First-principles data

Task: estimate the r²SCAN result for Ac2Pt4Ge in #11.
Answer: density 13.88 g/cm³, energy above competing phases 7 meV/atom, cohesive energy 5.89 eV/atom and states at Fermi level 0.46 per eV per atom